Simulation summary

Zr3TaN4 [R-3m]
functional: DFT (r2SCAN)
remark: metallic, and in good metals electrons carry most of the heat
K/μ: 1.76
speed of longitudinal sound waves: 7.40 km s⁻¹
transverse sound velocity: 4.21 km s⁻¹
average sound velocity: 4.68 km s⁻¹
Θ_D: 614 K
minimal lattice thermal conductivity (k_min): 1.7 W m⁻¹ K⁻¹

TiPd2Au4 [C2/m]
functional: DFT (r2SCAN)
remark: metallic, and in good metals electrons carry most of the heat
K/μ: 3.38
speed of longitudinal sound waves: 3.93 km s⁻¹
transverse sound velocity: 1.81 km s⁻¹
average sound velocity: 2.04 km s⁻¹
Θ_D: 239 K
minimal lattice thermal conductivity (k_min): 0.65 W m⁻¹ K⁻¹